Calculated properties

reaction Cu(cyclo[CH2CH2CHCHCH2CHCHCH])(hfac)* → Cu(hfac)* + cyclo[CH2CH2CHCHCH2CHCHCH]* on Al-terminated θ-CuAl2(001), hfac: hexafluoroacetylacetonate; harmonic transition-state theory on r2SCAN+rVV10//rev-vdW-DF2 (remark: the same calculation in rev-vdW-DF2 missed its lab check on barriers; a pose with a barely broken bond is lower; the saddle has no imaginary mode on a rigid slab; further bonds break past the saddle); decadic logarithm of the forward rate coefficient in s⁻¹ at 200 °C -0.4; decadic logarithm of the forward rate coefficient in s⁻¹ at 300 °C 2.0; decadic logarithm of the forward rate coefficient in s⁻¹ at 400 °C 3.7
reaction MoCp(CO)(NO)* → MoCp(CO)* + NO* on Mo(110); harmonic transition-state theory on optB88-vdW//rev-vdW-DF2 (remark: the same calculation in rev-vdW-DF2 missed its lab check on barriers; an earlier saddle may be higher); decadic logarithm of the forward rate coefficient in s⁻¹ at 200 °C 3.7; decadic logarithm of the forward rate coefficient in s⁻¹ at 300 °C 5.3; decadic logarithm of the forward rate coefficient in s⁻¹ at 400 °C 6.5
reaction AlH(CH3)2Cl* → AlH(CH3)Cl* + CH3* on Al-terminated γ-TiAl(110); harmonic transition-state theory on RPBE//rev-vdW-DF2 (remark: a bond is so stretched that an adsorbate may be little more than its pieces; a lower path, on which other bonds change too, may exist; further bonds break past the saddle); decadic logarithm of the forward rate coefficient in s⁻¹ at 200 °C 9.3; decadic logarithm of the forward rate coefficient in s⁻¹ at 300 °C 9.9; decadic logarithm of the forward rate coefficient in s⁻¹ at 400 °C 10.3
the reaction Ru(hfac)* + O* → Ru* + CF3C(O)2CHC(CF3)O* on Ru(0001), hfac: hexafluoroacetylacetonate; harmonic transition-state theory on RPBE//rev-vdW-DF2 (remark: the saddle is only one stage's, and another may be higher; a lower path, on which other bonds change too, may exist; the barrier may be far too high, as the path may not begin at the reactant's lowest pose; DFT didn't follow the whole path); log10 of the forward rate constant in site⁻¹ s⁻¹ at 200 °C and unit coverages -4.8; log10 of the forward rate constant in site⁻¹ s⁻¹ at 300 °C and unit coverages -1.6; log10 of the forward rate constant in site⁻¹ s⁻¹ at 400 °C and unit coverages 0.7; log10 of the reverse rate coefficient in s⁻¹ per surface site at 300 °C, for unit coverages of the reacting species 5.4
cleavage of chlorine from surface-bound SiHCl3, with SiHCl2 and Cl both staying adsorbed, on NiSi2(111) terminated by silicon; harmonic transition-state theory on rev-vdW-DF2 (remark: this method missed its lab check on barriers); decadic logarithm of the forward rate coefficient in s⁻¹ at 200 °C 7.2; decadic logarithm of the forward rate coefficient in s⁻¹ at 300 °C 8.1; decadic logarithm of the forward rate coefficient in s⁻¹ at 400 °C 8.7; log10 of the reverse rate coefficient in s⁻¹ per surface site at 300 °C, for unit coverages of the reacting species 0.2; log₁₀ of the surface reaction probability per collision from the gas phase at 300 °C -4.8
IrH(CO)(ads) → Ir(CO)(ads) + H(ads) on the Ir(111) surface; harmonic transition-state theory on RPBE//rev-vdW-DF2; decadic logarithm of the forward rate coefficient in s⁻¹ at 200 °C 10.7; decadic logarithm of the forward rate coefficient in s⁻¹ at 300 °C 11.2; decadic logarithm of the forward rate coefficient in s⁻¹ at 400 °C 11.5; log10 of the reverse rate coefficient in s⁻¹ per surface site at 300 °C, for unit coverages of the reacting species 11.9
cleavage of hydrogen from surface-bound CH2NH2, with CHNH2 and H both staying adsorbed, on RuAl(100) terminated by aluminum; harmonic transition-state theory on r2SCAN+rVV10//rev-vdW-DF2 (remark: the same calculation in rev-vdW-DF2 missed its lab check on barriers); decadic logarithm of the forward rate coefficient in s⁻¹ at 200 °C -4.2; decadic logarithm of the forward rate coefficient in s⁻¹ at 300 °C -1.0; decadic logarithm of the forward rate coefficient in s⁻¹ at 400 °C 1.2; log10 of the reverse rate coefficient in s⁻¹ per surface site at 300 °C, for unit coverages of the reacting species 8.6
SiBr3I* decomposition to SiBr2I* + Br* on the Si termination of C49-TiSi2(021) in the a < c < b cell setting; harmonic transition-state theory on r2SCAN+rVV10//rev-vdW-DF2 (remark: the same calculation in rev-vdW-DF2 missed its lab check on barriers); decadic logarithm of the forward rate coefficient in s⁻¹ at 200 °C 9.3; decadic logarithm of the forward rate coefficient in s⁻¹ at 300 °C 9.9; decadic logarithm of the forward rate coefficient in s⁻¹ at 400 °C 10.3; log₁₀ of the surface reaction probability per collision from the gas phase at 300 °C -3.1
reaction Rh(CH3C(O)CHC(CH2)O)(acac)* → Rh(acac)* + CH3C(O)CHC(CH2)O* on Rh(111) precovered with 2.5 I per nm², 1.57 nm² cell, acac: acetylacetonate; harmonic transition-state theory on optB88-vdW//rev-vdW-DF2 (remark: the same calculation in rev-vdW-DF2 missed its lab check on clean surfaces' barriers; DFT didn't follow the whole path); decadic logarithm of the forward rate coefficient in s⁻¹ at 200 °C -0.4; decadic logarithm of the forward rate coefficient in s⁻¹ at 300 °C 2.1; decadic logarithm of the forward rate coefficient in s⁻¹ at 400 °C 3.9; log10 of the reverse rate coefficient in s⁻¹ per surface site at 300 °C, for unit coverages of the reacting species 5.3
reaction COOH(a) → CO2(a) + H(a) on IrSi(011), Si termination, b < a < c axis convention; harmonic transition-state theory on r2SCAN+rVV10//rev-vdW-DF2 (remark: the same calculation in rev-vdW-DF2 missed its lab check on barriers); decadic logarithm of the forward rate coefficient in s⁻¹ at 200 °C 8.2; decadic logarithm of the forward rate coefficient in s⁻¹ at 300 °C 9.0; decadic logarithm of the forward rate coefficient in s⁻¹ at 400 °C 9.6; log10 of the reverse rate coefficient in s⁻¹ per surface site at 300 °C, for unit coverages of the reacting species 6.0
SiICH2CHCH2* → SiCH2CHCH2* + I* on Co/Si-terminated CoSi(100); harmonic transition-state theory on optB88-vdW//rev-vdW-DF2 (remark: the same calculation in rev-vdW-DF2 missed its lab check on barriers); decadic logarithm of the forward rate coefficient in s⁻¹ at 200 °C 8.4; decadic logarithm of the forward rate coefficient in s⁻¹ at 300 °C 9.1; decadic logarithm of the forward rate coefficient in s⁻¹ at 400 °C 9.5; log10 of the reverse rate coefficient in s⁻¹ per surface site at 300 °C, for unit coverages of the reacting species 11.5
dissociation of adsorbed Al(N(CH3)2) into adsorbed Al and adsorbed N(CH3)2 on Al/Co-terminated CoAl(110); harmonic transition-state theory on rev-vdW-DF2 (remark: this method missed its lab check on barriers); decadic logarithm of the forward rate coefficient in s⁻¹ at 200 °C -0.7; decadic logarithm of the forward rate coefficient in s⁻¹ at 300 °C 1.4; decadic logarithm of the forward rate coefficient in s⁻¹ at 400 °C 2.9; log10 of the reverse rate coefficient in s⁻¹ per surface site at 300 °C, for unit coverages of the reacting species 8.4
the reaction BH2Cl* → BH2* + Cl* on W(110); harmonic transition-state theory on RPBE//rev-vdW-DF2; decadic logarithm of the forward rate coefficient in s⁻¹ at 200 °C 11.4; decadic logarithm of the forward rate coefficient in s⁻¹ at 300 °C 11.7; decadic logarithm of the forward rate coefficient in s⁻¹ at 400 °C 11.9; log10 of the reverse rate coefficient in s⁻¹ per surface site at 300 °C, for unit coverages of the reacting species 4.4; log₁₀ of the surface reaction probability per collision from the gas phase at 300 °C 0.0
Ti(C5H5)Cl3(ad) + AlCl3(ad) → Ti(C5H5)Cl2(ad) + AlCl4(ad) on Al3Ti(110) (Al-terminated); harmonic transition-state theory on rev-vdW-DF2 (remark: this method missed its lab check on barriers; a lower path, on which other bonds change too, may exist); log10 of the forward rate constant in site⁻¹ s⁻¹ at 200 °C and unit coverages 6.1; log10 of the forward rate constant in site⁻¹ s⁻¹ at 300 °C and unit coverages 7.0; log10 of the forward rate constant in site⁻¹ s⁻¹ at 400 °C and unit coverages 7.7; log10 of the reverse rate coefficient in s⁻¹ per surface site at 300 °C, for unit coverages of the reacting species 3.5
dissociation of adsorbed CH3CH into CH2CH* and H* on Si-terminated t-MoSi2(112) (tetragonal); harmonic transition-state theory on optB88-vdW//rev-vdW-DF2 (remark: the same calculation in rev-vdW-DF2 missed its lab check on barriers); decadic logarithm of the forward rate coefficient in s⁻¹ at 200 °C 2.0; decadic logarithm of the forward rate coefficient in s⁻¹ at 300 °C 3.9; decadic logarithm of the forward rate coefficient in s⁻¹ at 400 °C 5.2; log10 of the reverse rate coefficient in s⁻¹ per surface site at 300 °C, for unit coverages of the reacting species 2.0
COH(ads) → OH(ads) + C(ads) on mixed-terminated (Ni/Si) NiSi(111); harmonic transition-state theory on r2SCAN+rVV10//rev-vdW-DF2 (remark: the same calculation in rev-vdW-DF2 missed its lab check on barriers); decadic logarithm of the forward rate coefficient in s⁻¹ at 200 °C 10.2; decadic logarithm of the forward rate coefficient in s⁻¹ at 300 °C 10.6; decadic logarithm of the forward rate coefficient in s⁻¹ at 400 °C 10.9
CH2C(N)CHO(ads) → CH2C(N)CO(ads) + H(ads) on the Cu(111) surface; harmonic transition-state theory on optB88-vdW//rev-vdW-DF2 (remark: the same calculation in rev-vdW-DF2 missed its lab check on barriers); decadic logarithm of the forward rate coefficient in s⁻¹ at 200 °C 0.3; decadic logarithm of the forward rate coefficient in s⁻¹ at 300 °C 2.5; decadic logarithm of the forward rate coefficient in s⁻¹ at 400 °C 4.1; log10 of the reverse rate coefficient in s⁻¹ per surface site at 300 °C, for unit coverages of the reacting species 9.2
reaction Al(CH3CH(CH2)CH3)2(dmap)* → Al(CH3CH(CH2)CH3)(dmap)* + CH3CH(CH2)CH3* on Al/Ni-terminated NiAl(110), dmap: 1-dimethylamino-2-propoxide; harmonic transition-state theory on rev-vdW-DF2 (remark: this method missed its lab check on barriers); decadic logarithm of the forward rate coefficient in s⁻¹ at 200 °C 7.5; decadic logarithm of the forward rate coefficient in s⁻¹ at 300 °C 8.4; decadic logarithm of the forward rate coefficient in s⁻¹ at 400 °C 9.0; log10 of the reverse rate coefficient in s⁻¹ per surface site at 300 °C, for unit coverages of the reacting species 7.3; log₁₀ of the surface reaction probability per collision from the gas phase at 300 °C 0.0
MoNF3* decomposition to MoNF2* + F* over Mo/N-terminated β-Mo2N(001); harmonic transition-state theory on RPBE//rev-vdW-DF2; decadic logarithm of the forward rate coefficient in s⁻¹ at 200 °C 5.3; decadic logarithm of the forward rate coefficient in s⁻¹ at 300 °C 6.7; decadic logarithm of the forward rate coefficient in s⁻¹ at 400 °C 7.7; log10 of the reverse rate coefficient in s⁻¹ per surface site at 300 °C, for unit coverages of the reacting species 9.4